Computed values

TaZn3Ga3 (R-3m); DFT (r2SCAN); unscreened plasma energy of free electrons 5.81 eV; least unscreened plasma energy over polarisations 5.05 eV; lowest plasmon 14.40 eV; sunlight absorbed by an opaque piece 44 %; daylight through a 10 nm film 27 %; width of hyperbolic range 0.00 eV
CrRuO4 (I41md); r²SCAN+U; states at the Fermi level per eV per atom of its element (Cr 3d) 0.072; states at the Fermi level per eV per atom of its element (Ru 4d) 0.22; states at the Fermi level per eV per atom of its element (O 2p) 0.022